{"compound": "amorphous HfO2 with 6.7 OH per nm²", "system": "Hf atom (in C6H18HfN3; bonded to 3 N, and to 2 O of the surface) of the adsorbed product of the step O-H* + Hf(NMe2)4 → O-Hf(NMe2)3* + HNMe2, coverage 0.84 per nm²", "method": "HSE06 ΔSCF on r2SCAN+rVV10 geometries", "remark": "its lab check passed, but had no case like this; one small patch, and a learned potential made the glass; the product may have lower forms; less sure for a transition metal in a compound", "binding energy offset of the hafnium 4f7/2 photoemission peak from the substrate's own peak [eV]": -0.52}
{"compound": "OH-terminated α-cristobalite SiO2(101) bearing 4.9 single Si–OH groups per square nanometer", "system": "Hf atom (in C12H15HfO; bonded to O and 10 C, and to O of the surface) of the adsorbed product of the step O-Hf(MeCp)2(OMe)* + H2O → O-Hf(MeCp)2(OH)* + MeOH (earlier: Hf(MeCp)2Me(OMe) binds at O-H and loses Me as CH4), areal coverage of 0.61 per square nanometer", "method": "HSE06 ΔSCF on r2SCAN+rVV10 geometries", "remark": "not checked against measurements; the product may have lower forms; less sure for a transition metal in a compound", "core-level Hf 4f7/2 binding-energy shift (relative to Hf bonded to O and 11 C in gaseous Hf(MeCp)2Me(OMe)) [eV]": 1.15}